Calculated properties

1. hexagonal SrAgP(10-10) grown on tetragonal MnO2(100): r2SCAN+rVV10 with HSE06 band edges valence offset (film less substrate) 1.59 eV, conduction offset (film less substrate) 0.76 eV